Calculated properties

- AgSe2 (Pa-3), (100) surface: r²SCAN+rVV10 work function 5.25 eV